RPBE on rescaled r2SCAN geometries run on Cu3Al (No. 59), free-standing [001] NW (diameter 0.49 nm), with the a axis shorter than b, 7 atoms per repeat, as Al2Cu5, 300 K, current along the wire (remark: not checked against measurements; partly reconstructed from the ideal cut; run without spin, though it may be magnetic) finished: ballistic quantum conductance at ΔE_F = -0.2 eV = 1.91 G₀, ballistic quantum conductance at ΔE_F = -0.1 eV = 1.53 G₀, ballistic quantum conductance at ΔE_F = +0.1 eV = 3.42 G₀, ballistic quantum conductance at ΔE_F = +0.2 eV = 3.02 G₀
PBEsol + non-self-consistent spin-orbit coupling on rescaled r2SCAN geometries run on tantalum nitride (TaN) (No. 225), free-standing [100] NW (diameter 0.61 nm), 12 atoms per repeat, as Ta6N6, 300 K, current along the wire (remark: not checked against measurements; partly reconstructed from the ideal cut) finished: ballistic quantum conductance at ΔE_F = -0.2 eV = 3.62 G₀, ballistic quantum conductance at ΔE_F = -0.1 eV = 3.55 G₀, ballistic quantum conductance at ΔE_F = +0.1 eV = 4.45 G₀, ballistic quantum conductance at ΔE_F = +0.2 eV = 4.81 G₀
RPBE on rescaled r2SCAN geometries run on titanium monosilicide (TiSi) (No. 62), free-standing [001] NW (diameter 1.06 nm), 30 atoms per repeat, as Ti15Si15, 300 K, current along the wire (remark: not checked against measurements) finished: ballistic conductance = 3.00 G₀, specific ballistic conductance G_b/A = 0.257 ×10¹⁵ S/m², ballistic conductance per unit area normalised by its bulk value = 1.09, conductivity normalised by its bulk value at the same constant τ = 0.394, majority-spin fraction of the ballistic conductance = 42 %
RPBE on rescaled r2SCAN geometries run on titanium (Ti) (No. 194), free-standing [2-1-10] NW (diameter 1.03 nm), 14 atoms per repeat, 300 K, current along the wire (remark: not checked against measurements; a lower magnetic state may have been missed) finished: ballistic quantum conductance at ΔE_F = -0.2 eV = 10.2 G₀, ballistic quantum conductance at ΔE_F = -0.1 eV = 9.37 G₀, ballistic quantum conductance at ΔE_F = +0.1 eV = 7.99 G₀, ballistic quantum conductance at ΔE_F = +0.2 eV = 8.69 G₀
PBEsol + non-self-consistent spin-orbit coupling on rescaled r2SCAN geometries run on Mo3Al (No. 223), free-standing [110] NW (diameter 0.81 nm), 24 atoms per repeat, as Al6Mo18, 300 K, current along the wire (remark: not checked against measurements; functionals differ widely on its moments; its moments gain little, and may vanish with more k-points) finished: ballistic conductance = 2.04 G₀, specific ballistic conductance G_b/A = 0.308 ×10¹⁵ S/m², ballistic conductance per unit area normalised by its bulk value = 0.639, conductivity normalised by its bulk value at the same constant τ = 0.143
RPBE on rescaled r2SCAN geometries run on Al3Hf (No. 139), free-standing [001] NW (diameter 0.77 nm), D022 structure, 24 atoms per repeat, as Al18Hf6, 300 K, current along the wire (remark: not checked against measurements; partly reconstructed from the ideal cut; functionals differ widely on its moments; its moments gain little, and may vanish with more k-points; very sensitive to the Fermi level) finished: ballistic quantum conductance at ΔE_F = -0.2 eV = 1.89 G₀, ballistic quantum conductance at ΔE_F = -0.1 eV = 2.04 G₀, ballistic quantum conductance at ΔE_F = +0.1 eV = 1.13 G₀, ballistic quantum conductance at ΔE_F = +0.2 eV = 1.25 G₀
RPBE on rescaled r2SCAN geometries run on Al3Ir (P63/mmc), free-standing 0.92 nm diameter [10-10] nanowire, 32 atoms per repeat, as Al24Ir8, 300 K, current along the wire (remark: not checked against measurements; partly reconstructed from the ideal cut) finished: ballistic quantum conductance at ΔE_F = -0.2 eV = 2.02 G₀, ballistic quantum conductance at ΔE_F = -0.1 eV = 2.56 G₀, ballistic quantum conductance at ΔE_F = +0.1 eV = 2.60 G₀, ballistic quantum conductance at ΔE_F = +0.2 eV = 3.81 G₀
PBEsol on rescaled r2SCAN geometries run on TaC (Fm-3m), free-standing 0.42 nm diameter [110] nanowire, 4 atoms per repeat, as Ta2C2, 300 K, current along the wire (remark: not checked against measurements) finished: ballistic quantum conductance at ΔE_F = -0.2 eV = 2.68 G₀, ballistic quantum conductance at ΔE_F = -0.1 eV = 1.66 G₀, ballistic quantum conductance at ΔE_F = +0.1 eV = 0.977 G₀, ballistic quantum conductance at ΔE_F = +0.2 eV = 0.995 G₀
RPBE on rescaled r2SCAN geometries run on Pd2Al3 (No. 164), free-standing [0001] NW (diameter 0.97 nm), 24 atoms per repeat, as Al14Pd10, 300 K, current along the wire (remark: not checked against measurements) finished: ballistic conductance = 6.61 G₀, specific ballistic conductance G_b/A = 0.673 ×10¹⁵ S/m², ballistic conductance per unit area normalised by its bulk value = 1.48, conductivity normalised by its bulk value at the same constant τ = 0.956
RPBE on rescaled r2SCAN geometries run on Pt2Al3 (No. 164), free-standing [2-1-10] NW (diameter 0.76 nm), 12 atoms per repeat, as Al7Pt5, 300 K, current along the wire (remark: not checked against measurements) finished: ballistic conductance = 3.25 G₀, specific ballistic conductance G_b/A = 0.540 ×10¹⁵ S/m², ballistic conductance per unit area normalised by its bulk value = 1.14, conductivity normalised by its bulk value at the same constant τ = 0.594
RPBE on rescaled r2SCAN geometries run on tantalum disilicide (TaSi2) (No. 180), free-standing [2-1-10] NW (diameter 1.18 nm), 36 atoms per repeat, as Ta12Si24, 300 K, current along the wire (remark: not checked against measurements; partly reconstructed from the ideal cut) finished: ballistic quantum conductance at ΔE_F = -0.2 eV = 3.47 G₀, ballistic quantum conductance at ΔE_F = -0.1 eV = 3.48 G₀, ballistic quantum conductance at ΔE_F = +0.1 eV = 2.21 G₀, ballistic quantum conductance at ΔE_F = +0.2 eV = 2.22 G₀
RPBE on rescaled r2SCAN geometries run on tantalum phosphide (TaP) (No. 109), free-standing [100] NW (diameter 1.2 nm), 24 atoms per repeat, as Ta12P12, 300 K, current along the wire (remark: not checked against measurements; functionals differ widely on its moments; another spin state competes) finished: ballistic quantum conductance at ΔE_F = -0.2 eV = 3.88 G₀, ballistic quantum conductance at ΔE_F = -0.1 eV = 4.78 G₀